Computed values

DFT-HSE06 predicts that a defect pair of a Hf-for-In substitution and a W-for-In substitution in bixbyite In2O3 (remark: Hf_In–W_In(+4) may not be converged) has a pair binding energy for Fermi level at the host's own trapped hole's level (isolated defects minus complex) of -0.93 eV and a pair binding energy for Fermi energy at mid-gap (isolated defects minus complex) of -0.93 eV. DFT-r2SCAN predicts that a defect pair of a Ti-for-Si substitution and F at an interstitial site in 4H-SiC has a pair binding energy for (Ti(Si)-F(i)) (q = +1) from Ti(Si) (q = 0) + F(i) (q = +1) (isolated defects minus complex) of 1.28 eV and a pair binding energy for (Ti(Si)-F(i)) (q = -1) from Ti(Si) (q = 0) + F(i) (q = -1) (isolated defects minus complex) of 0.67 eV. DFT-HSE06 predicts that a defect pair of a N-for-O substitution and a vacant O site in monoclinic HfO2 (remark: the host may rearrange around N_O–v_O(+7); N_O–v_O(+7) may not be converged; N_O(+5) may not be converged) has a pair binding energy for (N(O)-Va(O)) (q = +7) from N(O) (q = +5) + Va(O) (q = +2) (isolated defects minus complex) of -1.21 eV. DFT-HSE06 predicts that a defect pair of an Al-for-Zr substitution and a Sr-for-Hf substitution in HfZrO4 (Pc) (alloy with ordered site occupancy) (remark: the host may rearrange around Al_Zr–Sr_Hf(-1)) has a pair binding energy for (Al(Zr)-Sr(Hf)) (q = -1) from Al(Zr) (q = -1) + Sr(Hf) (q = 0) (isolated defects minus complex) of 1.21 eV. DFT-HSE06 gives a defect pair of a Cu-for-Zn substitution and a S-for-O substitution in ZnO (remark: Cu_Zn–S_O(+4) may not be converged; Cu_Zn–S_O can rearrange into a lower defect; the host may rearrange around S_O(+2)) a pair binding energy for (Cu(Zn)-S(O)) (q = +4) from Cu(Zn) (q = +1) + S(O) (q = +2) + h⁺ (isolated defects minus complex) of 1.21 eV. PBE0 gives a defect pair of a P-for-Si substitution and a P-for-Si substitution in β-Si3N4 (P63/m) a pair binding energy for (P(Si)-P(Si)) (q = +2) from P(Si) (q = +1) + P(Si) (q = +1) (isolated defects minus complex) of -0.70 eV, a pair binding energy for (P(Si)-P(Si)) (q = 0) from P(Si) (q = -1) + P(Si) (q = +1) (isolated defects minus complex) of 1.56 eV and a pair binding energy for (P(Si)-P(Si)) (q = -2) from P(Si) (q = -1) + P(Si) (q = -1) (isolated defects minus complex) of 0.43 eV. DFT-r2SCAN gives a defect pair of a vacant Hf site and H at an interstitial site in zircon-type HfSiO4 (remark: v_Hf(-4) may not be converged) a pair binding energy for (Va(Hf)-H(i)) (q = -3) from Va(Hf) (q = -4) + H(i) (q = +1) (isolated defects minus complex) of 3.13 eV. DFT-r2SCAN gives Bi on Si's site next to interstitial F in diamond cubic Si (Fd-3m) a pair binding energy for (Bi(Si)-F(i)) (q = +2) from Bi(Si) (q = +1) + F(i) (q = +1) (isolated defects minus complex) of -0.47 eV and a pair binding energy for (Bi(Si)-F(i)) (q = 0) from Bi(Si) (q = +1) + F(i) (q = -1) (isolated defects minus complex) of 0.87 eV. DFT-HSE06 predicts that a defect pair of a C-for-Ga substitution and a Sn-for-Ga substitution in GaN has a pair binding energy for Fermi energy at the valence band edge (isolated defects minus complex) of -0.50 eV, a pair binding energy for Fermi energy at mid-gap (isolated defects minus complex) of -0.34 eV, a pair binding energy for Fermi energy at the conduction band edge (isolated defects minus complex) of 1.71 eV and a pair binding energy for neutral defects (isolated defects minus complex) of 1.71 eV. DFT-HSE06 predicts that a defect pair of a Cl-for-S substitution and a vacant S site in zinc-blende ZnS (remark: the host may rearrange around Cl_S–v_S(0)) has a pair binding energy for (Cl(S)-Va(S)) (q = 0) from Cl(S) (q = +1) + Va(S) (q = -1) (isolated defects minus complex) of 0.74 eV. PBE0 gives a defect pair of a N-for-O substitution and a N-for-O substitution in cubic Y2O3 (Ia-3) (remark: N_O–N_O(+4) may not be converged; the host may rearrange around N_O–N_O(+4)) a pair binding energy for (N(O)-N(O)) (q = +4) from N(O) (q = +2) + N(O) (q = +2) (isolated defects minus complex) of 2.92 eV. DFT-HSE06 gives a defect pair of a vacant B site and a vacant N site in c-BN (remark: v_N can rearrange into a lower defect) a pair binding energy for Fermi energy at the valence band edge (isolated defects minus complex) of 2.38 eV, a pair binding energy for Fermi energy at mid-gap (isolated defects minus complex) of 3.47 eV and a pair binding energy for neutral defects (isolated defects minus complex) of 5.44 eV. PBE0 predicts that a defect pair of a Si-for-Al substitution and H at an interstitial site in θ-Al2O3 has a pair binding energy for (Si(Al)-H(i)) (q = +2) from Si(Al) (q = +1) + H(i) (q = +1) (isolated defects minus complex) of -0.44 eV and a pair binding energy for (Si(Al)-H(i)) (q = 0) from Si(Al) (q = +1) + H(i) (q = -1) (isolated defects minus complex) of 1.04 eV. DFT-HSE06 gives a defect pair of a Sn-for-Ga substitution and a Te-for-As substitution in GaAs a pair binding energy for (Sn(Ga)-Te(As)) (q = +2) from Sn(Ga) (q = +1) + Te(As) (q = +1) (isolated defects minus complex) of -0.48 eV and a pair binding energy for (Sn(Ga)-Te(As)) (q = 0) from Sn(Ga) (q = +1) + Te(As) (q = +1) + 2 e⁻ (isolated defects minus complex) of -0.07 eV. DFT-HSE06 gives a defect pair of a S-for-P substitution and a Zn-for-In substitution in InP a pair binding energy for Fermi energy at the valence band edge (isolated defects minus complex) of 0.45 eV, a pair binding energy for Fermi energy at mid-gap (isolated defects minus complex) of 0.45 eV, a pair binding energy for Fermi energy at the conduction band edge (isolated defects minus complex) of 0.45 eV and a pair binding energy for neutral defects (isolated defects minus complex) of 1.80 eV. DFT-HSE06 predicts that a vacancy of Ga next to interstitial H in zinc-blende GaSb (F-43m) has a pair binding energy for Fermi energy at the valence band edge (isolated defects minus complex) of 1.13 eV, a pair binding energy for Fermi energy at mid-gap (isolated defects minus complex) of 1.54 eV and a pair binding energy for neutral defects (isolated defects minus complex) of 1.89 eV.